First-principles data

- AuSnSe2 (space group R-3m), 197Au Mössbauer spectrum: r2SCAN quadrupole splitting (Au) 0.23 mm/s, field gradient Vzz (Au) 2.16 ×10²¹ V/m², field gradient's asymmetry (Au) 0.00
- Ba3Pu2O5S2 (space group Cmcm): r2SCAN energy of formation -3.04 eV/atom